Q: What does hybrid DFT (HSE06) give for oxygen-vacancy–sulfur complex near the interface of an amorphous Al2O3 film on amorphous InGaZnO4 (d_int = 0.7 Å (in a-InGaZnO4, from interface #2)) (remark: one site in one model; a lower structure may be missing; includes a wider rearrangement of the stack; an unsure charge correction; not checked against measurements)?
A: The passivation reaction energy (negative if exothermic) exchanging atoms with orthorhombic S8 (Fermi level at mid-gap of amorphous InGaZnO4) is -1.02 eV and the passivation reaction energy using H2S as the source and giving off H2 (negative for exothermic), with EF at mid-gap of amorphous InGaZnO4 is -0.59 eV.